Simulation summary

| formula | space group | system | theory | remark | result | experiment |
|---|---|---|---|---|---|---|
| NiAs-type SnCu | P6_3/mmc | Co-on-Cu substitution, 1-in-16 replacement | PBE | doubtful: it includes the strain energy of another functional's geometry | substitution energy 0.22 eV | - |
| ordered Hf0.5Zr0.5C | P4/mmm | P-on-C substitution (next to 2 Hf and 4 Zr), 1-in-16 replacement | PBE | - | density of states within about 0.4 eV of the Fermi level 0.164 states/eV per atom | - |
| PtSSe | P3m1 | sheet, 2 layers | rev-vdW-DF2 | doubtful | electron affinity 4.47 eV | - |
| NiAu | P4/mmm | (110) surface, 4.2 Å film | PBE | - | calculated band gap 0.00 eV | - |
| K5Te3 | P-1 | As-on-Te substitution (10-fold site), 1-in-12 replacement | PBE0 | doubtful | net spin moment of the cell 3 μB; largest spin moment on one atom 0.705 μB | - |
| cubic La2O3 | Ia-3 | neutral La vacancy (site 2 of 2), 40-atom cell | HSEsol | - | calculated widest gap near the Fermi level 4.520 eV; calculated gap between filled and empty levels 0.144 eV; net spin moment of the cell 3 μB; largest spin moment on one atom 0.256 μB | La2O3 (C-form, Ia-3): optical gap 5.6 eV (film, onset of strong absorption, UV absorption edge) |
| ordered Sn0.5Ge0.5O2 | Cmmm | (010) face, d_slab = 13.1 Å | HSE06@PBE | - | electron affinity 6.28 eV | - |
| monoclinic InGaO3 | C2/m | (100) face, d_slab = 19.1 Å | HSE06@PBE | - | electron affinity 4.59 eV | - |
| MgAl2 | - | (11-20) film, roughly 7 Å in thickness, a {110} face of the cubic parent, outermost aluminum substituted with tin | PBE | doubtful | density of states within about 0.2 eV of the Fermi level 0.542 states/eV per atom | - |
| ordered Zr0.5Ti0.5Se2 | P2/m | sheet, thickness of 2 layers | PBE+D3(BJ) | - | work function 5.34 eV | - |
| CSi2 | Imm2 | (100) surface, 6.4 Å film | non-SCC DFTB (tight binding) | - | surface energy 1.61 J/m² | - |
| scheelite LaNbO4 | - | (001) face, d_slab = 5.7 Å | PBEsol | - | electron affinity 2.60 eV | - |